MoPt2-type Pt₂W
functional: TASK
remark: not checked against measurements
a-axis ρ₀λ figure of merit in the constant-mean-free-path approximation: 5.14 ×10⁻¹⁶ Ω m²
product of bulk resistivity and electron mean free path for current along b, with constant mean free path: 11.0 ×10⁻¹⁶ Ω m²
ρλ along the c axis at constant λ: 19.5 ×10⁻¹⁶ Ω m²
directionally averaged resistivity–mean free path product, constant-λ approximation: 8.91 ×10⁻¹⁶ Ω m²

D1a Ni₄W
functional: RPBE
remark: not checked against measurements
a-axis ρ₀λ figure of merit in the constant-mean-free-path approximation: 15.0 ×10⁻¹⁶ Ω m²
ρλ along the c axis at constant λ: 9.25 ×10⁻¹⁶ Ω m²
directionally averaged resistivity–mean free path product, constant-λ approximation: 12.4 ×10⁻¹⁶ Ω m²

Nb5B6 (space group Cmmm), with the a axis shorter than b
functional: RPBE
remark: not checked against measurements
a-axis ρ₀λ figure of merit in the constant-mean-free-path approximation: 11.7 ×10⁻¹⁶ Ω m²
product of bulk resistivity and electron mean free path for current along b, with constant mean free path: 12.5 ×10⁻¹⁶ Ω m²
ρλ along the c axis at constant λ: 14.1 ×10⁻¹⁶ Ω m²
directionally averaged resistivity–mean free path product, constant-λ approximation: 12.7 ×10⁻¹⁶ Ω m²

MoB (space group I41/amd)
functional: r2SCAN meta-GGA
remark: not checked against measurements
a-axis ρ₀λ figure of merit in the constant-mean-free-path approximation: 9.22 ×10⁻¹⁶ Ω m²
ρλ along the c axis at constant λ: 13.9 ×10⁻¹⁶ Ω m²
directionally averaged resistivity–mean free path product, constant-λ approximation: 10.4 ×10⁻¹⁶ Ω m²